DFT results

compound; space group; functional; result
tetragonal GdFePO; P4/nmm, no. 129; DFT-r2SCAN; bulk modulus 90 GPa
AgTaB2O6; Pmn21; DFT-r2SCAN; net magnetic moment 0.00 μB/atom
monoclinic Gd4BiO4Br; C2/m, no. 12; r2SCAN+rVV10; formation energy -3.09 eV/atom
orthorhombic Y2NiSi3; C2221, no. 20; DFT-r2SCAN; volume 18.4 Å³/atom
monoclinic BiAsPoS2; P21/c, no. 14; DFT-r2SCAN; formation energy -0.18 eV/atom
tetragonal K4TiMn2Sb4; I-42m, no. 121; r2SCAN+rVV10; net magnetic moment 0.00 μB/atom
orthorhombic ordered Rb0.2Li0.8F; Cmmm, no. 65; r2SCAN0; "theoretical least direct gap 10.98 eV; density 3.20 g/cm³; energy above competing phases 41 meV/atom"
rhombohedral Cs3Cu2Br2Cl3; R32, no. 155; DFT-HSE06; theoretical band gap 3.86 eV
monoclinic LiRhF4; P21/c, no. 14; DFT-HSE06; theoretical least direct gap 3.19 eV
monoclinic H4S3Br2; C2, no. 5; DFT-HSE06; theoretical least direct gap 3.10 eV
Gd2AuScO6; P-1; DFT-r2SCAN; formation energy -2.90 eV/atom
rhombohedral BiCr2AsO6; R3, no. 146; r2SCAN+U; "largest atomic moment 2.36 μB; magnetisation 0.00 T; lead of parallel spins over the best other order -48.3 meV per magnetic atom"